Simulation summary

crystal	space group	method	shear modulus [GPa]	Young's modulus [GPa]
Hf4N5Zr	R-3m, #166	r²SCAN	164	411